Computed values

Compound	Symmetry	Theory	Result
CsHgBr2	I-42m, #121	r²SCAN+rVV10	basal-plane hole effective mass 0.63 m_e; hole effective mass along the c axis 0.20 m_e
Ni3AlSi2	P-3m1, #164	r2SCAN	DOS at the Fermi level 0.22 per eV per atom
PtInGa2	Cmcm, #63	r2SCAN	DOS at the Fermi level 0.25 per eV per atom
La5Zn2Sn5	C2/m	r2SCAN	DOS at the Fermi level 0.51 per eV per atom
K6Na2MnW6O24·12H2O	R-3m	r²SCAN+U shifted to the HSE06 gap	refractive index n (λ → ∞) 1.73; clamped-ion dielectric permittivity ε(∞) 2.99; index of refraction n for 589 nm light 1.76; static electronic birefringence 0.002; optical anisotropy Δn (589 nm) 0.009; Abbe number (ν_d) 29
SrNiIn4	Cmcm, #63	r2SCAN	computed band gap 0.00 eV
ScTiPd4	Cmcm, #63	r2SCAN	DOS at the Fermi level 0.54 per eV per atom
NaUNpS4	Imma, #74	r²SCAN+rVV10	volume per atom 27.9 Å^3/atom